Calculations on niobium incorporated on the hafnium sublattice in HfO₂ (Pca2₁, orthorhombic) with DFT-HSE06 (remark: less sure for a partly filled d or f shell; an unsure finite-size correction; the carriers may be the host's own; a charge may not be stable; the host's gap may be too narrow; this method missed its lab check) yield a transition level above valence band (-4/-5) of 5.74 eV and a transition level below conduction band (-4/-5) of 0.33 eV.